Simulation summary

RPA@r2SCAN run on WHfNbO₆ (space group P312, No. 149) (remark: doubtful: it includes the strain energy of another functional's geometry) finished: ΔE_f = -2.53 eV atom⁻¹